Simulation summary

Task: estimate the hybrid DFT (HSE06) result for a Cl_Te center (next to 4 Hg) in ordered Hg0.5Zn0.5S0.5Te0.5 [P-4m2] (1 out of 8).
Answer: calculated widest gap near the Fermi level 0.595 eV and calculated gap between filled and empty levels 0.000 eV